Computed values

ωB97X-D3(BJ) predicts that the transition state of the gas-phase ligand exchange Cu(hfac)(vtms) + BH3 → CuH(vtms) + BH2OC(CF3)(CHC(CF3)(O)) (singlet path, step 2 of 2; hfac: hexafluoroacetylacetonate, vtms: vinyltrimethylsilane, SiC5H12) has a B-O bond distance (bond that forms during the reaction) of 1.49 Å and a boron-oxygen bond order from Mayer analysis for the bond that the reaction forms of 0.88.